r²SCAN+rVV10 gives Fm-3m Pt(111) on Fddd TiGe2(111) a W_sep of 3.60 J/m^2, a minimum interfacial distance of 2.31 Å and a work function difference (Pt minus TiGe2) of 1.34 eV.
r²SCAN with HSE06 band edges predicts that Lu on 3C-SiC(110) (remark: this method failed its lab check) has a φ_Bn of 0.90 eV and a φ_Bp of 1.32 eV.